Task: estimate the PBE result for Al$_{2}$Ti(100) in Cmmm (3.9 Å slab).
Answer: average nearest-neighbor distance ⟨d$_{NN}$⟩ 2.779 Å, slab thickness between the outermost nuclei 2.167 Å and min. internuclear distance 2.743 Å

Q: What does PBE+D3(BJ) give for a sheet of beta-PbO in Pbcm (3 layers)?
A: The average nearest-neighbor distance ⟨d$_{NN}$⟩ is 2.255 Å, the z$_{max}$ − z$_{min}$ of the atomic positions is 14.54 Å and the avg. interlayer spacing is 5.906 Å.

Task: estimate the PBE result for 3R-copper indium oxide(11-20) (6.7 Å slab).
Answer: average nearest-neighbor distance ⟨d$_{NN}$⟩ 1.919 Å, slab thickness between the outermost nuclei 5.103 Å and min. internuclear distance 1.837 Å

Task: estimate the PBE result for a thin film exposing the (110) face of GaCo (around 12 angstroms thick, outermost gallium swapped out for aluminum).
Answer: average nearest-neighbor distance ⟨d$_{NN}$⟩ 2.454 Å, z$_{max}$ − z$_{min}$ of the atomic positions 10.38 Å and substituent–host NN distance in the slab 2.512 Å